Calculated properties

| Formula | Case | Theory | Remark | Shift of the onset of the O K-edge absorption (relative to the same atom without the defect) [eV] | Shift of the centroid of the O K-edge absorption (relative to the same atom without the defect) [eV] |
|---|---|---|---|---|---|
| low-density a-InGaZnO₄ (ρ = 5.53 g/cm³) | O atom (of a hydroxyl; neighbours Zn at 2.09 Å (which has 4 O), Ga at 2.11 Å (5 O), In at 2.15 Å (5 O); H at 0.993 Å; 0.99 Å from the defect) at interstitial H (charge +1; as a hydroxyl; nearest metals Zn at 2.5 Å, In at 2.6 Å, Zn at 2.6 Å, Ga at 2.7 Å and Zn at 2.9 Å) | r2SCAN with half a core hole | such values missed their lab check; a learned potential made the glass; the structure isn't a minimum in HSE06; includes a lasting rearrangement of the glass | 1.74 | 1.49 |
| amorphous multicomponent oxide with In, Ga and Zn cations in a mole ratio of 3:1:2 | O atom (neighbours Ga at 1.83 Å (which has 4 O), Zn at 1.98 Å (4 O), In at 2.16 Å (5 O), In at 2.57 Å (5 O); 3.87 Å from the defect) at an O vacancy (charge +2; the missing O was bonded to 3 In and 1 Zn; nearest metals Zn at 1.9 Å, In at 2.3 Å, In at 2.4 Å, In at 2.6 Å and In at 3.4 Å) | r2SCAN with half a core hole | such values missed their lab check; a learned potential made the glass; includes a lasting rearrangement of the glass | -0.39 | -0.01 |